First-principles data

Q: What does r2SCAN give for the interchange of one Al atom and one Mn atom in Al5Mn3 (space group I4/mmm, #139) (charge: 0)?
A: The energy to exchange two nearby atoms is 0.20 eV.

Task: estimate the r²SCAN+rVV10 result for Ba and Sb on each other's sites in BaSb3 (space group C2/m) (charge: 0).
Answer: energy to exchange two nearby atoms 1.85 eV

Task: estimate the r²SCAN+rVV10 result for Ge and Te on each other's sites in Ge2Te3 (space group P-31m) (charge: 0) (remark: ends as another defect, in which an exchanged atom lies far from the site that it was given).
Answer: energy to exchange two nearby atoms 0.90 eV

Task: estimate the r2SCAN result for the interchange of one Gd atom and one Mo atom in MoGd2O6 (space group C2/c, #15) (charge: 0).
Answer: energy to exchange two nearby atoms 2.42 eV

Q: What does r2SCAN give for Al and Zr on each other's sites in Zr3AlN (space group Cmcm) (charge: 0)?
A: The energy to exchange two nearby atoms is 3.31 eV.

Task: estimate the r2SCAN result for the interchange of one Ni atom and one Si atom in Ni2ZrSi2 (space group I4/mmm, #139) (charge: 0).
Answer: energy to exchange two nearby atoms 2.13 eV

Q: What does r2SCAN give for the interchange of one Au atom and one Ca atom in Au2Ca5 (space group C2/c, #15) (charge: 0) (remark: ends as another defect, in which an exchanged atom lies far from the site that it was given)?
A: The energy to exchange two nearby atoms is 2.11 eV.

Q: What does r2SCAN give for the interchange of one Ga atom and one Ni atom in GaNiZr (space group P-62m, #189) (charge: 0)?
A: The energy to exchange two nearby atoms is 1.15 eV.